Computed values

HSE06 run on vacant O site near the boundary between non-crystalline Al2O3 and non-crystalline InGa3Zn2O8, 0.7 Å into the amorphous Al2O3 from interface 1, at a site bonded to 3 Al (remark: one site in one model; shallow levels aren't counted; a lower structure may be missing) finished: stable charge across the gap of amorphous InGa3Zn2O8 = 2 e